{"compound": "Au₂AsCl", "space_group": "No. 160", "method": "PBE", "E_f [eV atom⁻¹]": 0.07}
{"compound": "Na₃Cl₂Br", "space_group": "No. 139", "system": "(110) in-plane biaxial strain of +1%", "method": "SevenNet-0 (machine-learned potential)", "atomic volume [A^3/atom]": 24.9}
{"compound": "WSb", "space_group": "No. 194", "system": "in the CrSb lattice", "method": "revTPSS", "calculated Eg [eV]": 0.00}
{"compound": "ordered Ge₀.₅Si₀.₅C", "space_group": "No. 115", "system": "(001) in-plane biaxial strain of -1.5%", "method": "GLLB-SC", "conduction-band effective mass [m_0]": 0.31}